First-principles data

NH₂(ads) on a-SiO₂, Si-CH₃ site density 4.1 /nm², adsorbed without dissociation, 0.69/nm² by r2SCAN+rVV10 (remark: one small patch, and a learned potential made the glass) => shortest nonbonded distance from N of the adsorbed species to H of the substrate surface 2.57 Å, largest N-H bond length change, adsorbed minus free molecule 0.002 Å
Sn(NMe2)4 adsorbed on Si(100)-(2×1), with one H on each dimer atom, adsorbed without dissociation, 0.85/nm² by r2SCAN+rVV10 (remark: at best metastable, as a reacted form is lower in r2SCAN+rVV10) => shortest nonbonded distance from N of the adsorbed species to H of the substrate surface 2.68 Å